Computed values

With r2SCAN, we obtain for an O atom (neighbours Ga at 1.85 Å (which has 2 O), Ga at 1.90 Å (5 O), Ga at 1.95 Å (6 O); 2.85 Å from the defect) at an O vacancy holding one H (charge 0; as H on metal; the missing O was bonded to 3 Ga; nearest metals Ga at 1.9 Å, Ga at 2.2 Å, Ga at 2.3 Å, Ga at 3.0 Å and Ga at 3.5 Å) in amorphous Ga2O3 (remark: not checked against measurements; a learned potential made the glass; this form is never the stable one in HSE06) a ¹⁷O isotropic hyperfine coupling constant of -93.0 MHz, a smallest-magnitude principal component of the oxygen-17 hyperfine interaction of -79.0 MHz, a ¹⁷O hyperfine principal value (intermediate in magnitude) of -79.0 MHz and a ¹⁷O hyperfine principal value (largest in magnitude) of -122 MHz.